Simulation summary

| Compound | Space group | Case | Theory | Remark | Result |
|---|---|---|---|---|---|
| Al4TiO8 | C2/m | Gd on Ti's site | r2SCAN with HSE06 band edges | further charges may be stable; 4f levels left out | ε(0/1−) − E$_{v}$ 1.61 eV; E$_{c}$ − ε(0/1−) 2.56 eV |
| zinc-blende InP | F-43m | N on P's site next to Si on In's site | hybrid DFT (HSE06) | - | binding energy of the complex (Fermi energy at the valence band edge, energy cost of separating the pair) -0.02 eV; binding energy of the complex (Fermi energy at mid-gap, energy cost of separating the pair) -0.02 eV; binding energy of the complex (Fermi energy at the conduction band edge, energy cost of separating the pair) -0.02 eV; binding energy of the complex (neutral defects, energy cost of separating the pair) -0.02 eV |
| α-CaAlF$_{5}$ | No. 15 | H$_\text{i}$ | hybrid DFT (HSE06) | - | ε(1+/1−) − E$_{v}$ 6.57 eV; E$_{c}$ − ε(1+/1−) 3.07 eV |
| orthorhombic SrAu$_{3}$In$_{3}$ | No. 59 | (010) slab, outermost layer SrAuIn, subsurface In | DFT (r2SCAN) | - | work function Φ 3.4 eV |
| diamond-cubic Ge | No. 227 | Co$_\text{Ge}$ | r2SCAN with HSE06 band edges | further charges may be stable | 300 K emission peak width (FWHM) for capture of a CBM electron by the 0 charge state 0.21 eV |
| tetragonal BeZnGe$_{2}$As$_{4}$ | No. 82 | H$_\text{i}$ | r2SCAN with HSE06 band edges | - | ε(1+/1−) − E$_{v}$ 0.84 eV; E$_{c}$ − ε(1+/1−) 0.46 eV |
| monoclinic InSb$_{2}$S$_{4}$Cl | No. 12 | Vac$_\text{Cl}$ | r2SCAN+rVV10 with HSE06 band edges | further charges may be stable | FWHM at 300 K of the luminescence from hole capture by a centre of charge -1 0.54 eV |
| rhombohedral Rb$_{4}$CaBr$_{6}$ | No. 167 | (10-11) slab, outermost layer Br, subsurface a half-occupied layer of Rb and Rb, from the bulk band edges | hybrid DFT (HSE06) | - | conduction band minimum below the vacuum level 1.0 eV |
| CdI2-type VI$_{2}$ | - | (01-13) slab, outermost layer I, subsurface V, from the bulk band edges | hybrid DFT (HSE06) | - | conduction band minimum below the vacuum level 2.3 eV |
| rhombohedral PbSnTe$_{2}$ | No. 160 | Sn$_\text{Pb}$, growth conditions most conducive to defect formation | r2SCAN+rVV10 with HSE06 band edges | further charges may be stable | defect formation energy ΔH$_{D}$,q (q = 0, E$_{F}$ = E$_{V}$) 0.02 eV |
| hexagonal La$_{3}$CuSiSe$_{7}$ | No. 173 | Mg$_\text{La}$, growth conditions most conducive to defect formation | r2SCAN+rVV10 with HSE06 band edges | further charges may be stable | E$_{form}$ (E$_{F}$ at midgap) 0.74 eV |
| La$_{3}$Ta$_{0.7}$Sb$_{0.3}$O$_{7}$ | No. 63 | random solid solution | DFT (r2SCAN) | - | enthalpy of formation -3.5 eV/atom |